amorphous In-Ga-Zn oxide (In:Ga:Zn = 1:3:2), O atom (bonded to 1 Ga and 3 Zn; 2.92 Å from the defect) at an O vacancy holding two H (charge 0; as two H on metals; the missing O was bonded to 2 Ga and 2 Zn; nearest metals Zn at 1.9 Å, Ga at 2.0 Å, Ga at 2.1 Å, Zn at 2.4 Å and Zn at 3.4 Å) by LAK on r2SCAN geometries (remark: such values missed their lab check; a learned potential made the glass) => oxygen-17 quadrupolar coupling C_Q 3.26 MHz
amorphous indium-zinc oxide (5:1 In:Zn), O atom (bonded to 3 In and 1 Zn; 1.92 Å from the defect) at an O vacancy (charge +2; the missing O was bonded to 4 In; nearest metals In at 1.8 Å, In at 2.4 Å, In at 2.9 Å, In at 3.0 Å and Zn at 3.2 Å) by HSE06 on r2SCAN geometries (remark: such values missed their lab check; a learned potential made the glass) => oxygen-17 quadrupolar coupling C_Q 3.29 MHz
amorphous Ga-Zn oxide (Ga:Zn = 1:2), O atom (bonded to 1 Ga and 2 Zn; 3.34 Å from the defect) at an O vacancy (charge 0; the missing O was bonded to 1 Ga and 3 Zn; nearest metals Zn at 1.4 Å, Ga at 1.7 Å, Zn at 2.5 Å, Zn at 2.7 Å and Zn at 2.8 Å) by LAK on r2SCAN geometries (remark: such values missed their lab check; a learned potential made the glass) => oxygen-17 quadrupolar coupling C_Q 4.60 MHz
amorphous Ga-Zn oxide (Ga:Zn = 5:1), O atom (bonded to 2 Ga and 1 Zn; 2.92 Å from the defect) at an O vacancy with one H 2.9 Å away (charge -1; as H on metal; the missing O was bonded to 3 Ga; the metals nearest to the vacant site are Ga at 1.6 Å, Ga at 1.6 Å, Ga at 2.1 Å, Ga at 3.4 Å and Ga at 3.4 Å) by LAK on r2SCAN geometries (remark: such values missed their lab check; a learned potential made the glass; metals trap two of the electrons) => oxygen-17 quadrupolar coupling C_Q 4.46 MHz
amorphous InGaZnO_x (In/Ga/Zn molar ratio 2/1/2), O atom (bonded to 1 Ga and 2 Zn; to 1 In, 1 Ga and 2 Zn without the defect; 1.64 Å from the defect) at interstitial H (charge +1; as a hydroxyl; nearest metals Ga at 2.5 Å, Ga at 2.5 Å, Zn at 2.6 Å, In at 2.7 Å and In at 2.7 Å) by LAK on r2SCAN geometries (remark: such values missed their lab check; a learned potential made the glass; includes a lasting rearrangement of the glass) => oxygen-17 quadrupolar coupling C_Q -4.05 MHz
amorphous InGaZnO_x (In/Ga/Zn molar ratio 4/1/1), O atom (bonded to 2 In and 1 Ga; to 2 In, 1 Ga and 1 Zn without the defect; 2.37 Å from the defect) at an O vacancy (charge +2; the missing O was bonded to 4 In; nearest metals In at 2.2 Å, In at 2.4 Å, In at 2.5 Å, In at 2.7 Å and In at 3.6 Å) by HSE06 on r2SCAN geometries (remark: such values missed their lab check; a learned potential made the glass) => oxygen-17 quadrupolar coupling C_Q 5.32 MHz
amorphous InGaZnO_x (In/Ga/Zn molar ratio 1/2/1), O atom (of a hydroxyl; neighbours Ga at 1.88 Å (which has 5 O), Ga at 1.98 Å (5 O); H at 0.969 Å; 0.97 Å from the defect) at interstitial H (charge -1; as a hydroxyl; nearest metals Ga at 2.3 Å, Ga at 2.3 Å, Zn at 2.8 Å, Zn at 3.0 Å and In at 3.0 Å) by r²SCAN (remark: such values missed their lab check; a learned potential made the glass; metals trap two of the electrons, and in HSE06 such forms are almost never as stable as charge +1; includes a lasting rearrangement of the glass; the sign means little, as η is near 1) => oxygen-17 quadrupolar coupling C_Q 6.63 MHz, asymmetry parameter η of the electric field gradient tensor 0.86
amorphous gallium-zinc oxide (1:1 Ga:Zn), O atom (bonded to 1 Ga and 3 Zn; 3.74 Å from the defect) at interstitial H (charge -1; as H on metal; nearest metals Zn at 1.6 Å, Zn at 1.8 Å, Ga at 3.1 Å, Ga at 3.1 Å and Zn at 3.3 Å) by LAK on r2SCAN geometries (remark: such values missed their lab check; a learned potential made the glass; usually not the lowest form at this charge) => oxygen-17 quadrupolar coupling C_Q -2.02 MHz
amorphous InGaZnO_x (In/Ga/Zn molar ratio 2/1/3), O atom (bonded to 1 In, 1 Ga and 2 Zn; 3.04 Å from the defect) at an O vacancy with one H 3.6 Å away (charge -1; as H on metal; the missing O was bonded to 1 In, 2 Ga and 1 Zn; the metals nearest to the vacant site are Ga at 1.3 Å, In at 1.7 Å, Zn at 2.7 Å, Ga at 3.1 Å and Zn at 3.3 Å) by LAK on r2SCAN geometries (remark: such values missed their lab check; a learned potential made the glass; metals trap two of the electrons, and in HSE06 such forms are almost never as stable as charge +1; the sign means little, as η is near 1) => oxygen-17 quadrupolar coupling C_Q -2.68 MHz
amorphous InGaZnO_x (In/Ga/Zn molar ratio 3/2/1), O atom (bonded to 2 Ga and 1 Zn at 1.83 to 2.06 Å), no defects, quench #7 by r²SCAN (remark: such values missed their lab check; a learned potential made the glass; the sign means little, as η is near 1) => oxygen-17 quadrupolar coupling C_Q 3.38 MHz, asymmetry parameter η of the electric field gradient tensor 0.98
amorphous gallium-zinc oxide (1:5 Ga:Zn), O atom (neighbours Zn at 1.94 Å (which has 3 O), Zn at 1.96 Å (4 O), Zn at 2.01 Å (4 O), Zn at 2.03 Å (4 O); 2.75 Å from the defect) at an O vacancy holding one H (charge -1; as H on metal; the missing O was bonded to 5 Zn; nearest metals Zn at 2.0 Å, Zn at 2.0 Å, Zn at 2.2 Å, Zn at 2.4 Å and Zn at 2.5 Å) by r²SCAN (remark: such values missed their lab check; a learned potential made the glass; it may ionize in a larger cell; metals trap two of the electrons, and in HSE06 such forms are almost never as stable as charge +1) => oxygen-17 quadrupolar coupling C_Q -3.23 MHz, asymmetry parameter η of the electric field gradient tensor 0.56
amorphous indium-zinc oxide (1:3 In:Zn), O atom (bonded to 3 In and 1 Zn at 1.97 to 2.36 Å), no defects, quench #7 by HSE06 on r2SCAN geometries (remark: such values missed their lab check; a learned potential made the glass) => oxygen-17 quadrupolar coupling C_Q 4.27 MHz